Formula, Space group, Method, Result
Cu1 In1 Te2, No. 31, r2SCAN+rVV10, reflectance (450 nm) 34 %; reflectance (550 nm) 28 %; reflectance (633 nm) 33 %; reflectance (650 nm) 34 %
B12 Fr3 H12 I1, No. 166, r2SCAN with spin–orbit coupling, valence spin splitting 0.00 meV; valence spin splitting coefficient α 0.00 eV Å; conduction spin splitting 0.00 meV; conduction spin splitting coefficient α 0.00 eV Å
Cs4 F12 Fe2 K1 Li1, No. 166, r2SCAN+U, mean Bader charge (Cs) 0.93 e; mean Bader charge (K) 0.89 e; mean Bader charge (Li) 0.91 e; mean Bader charge (Fe) 2.11 e; mean Bader charge (F) -0.81 e
F6 K1 Ni1 Tl1, No. 163, r2SCAN+U, mean Bader charge (K) 0.92 e; mean Bader charge (Tl) 1.92 e; mean Bader charge (Ni) 1.49 e; mean Bader charge (F) -0.72 e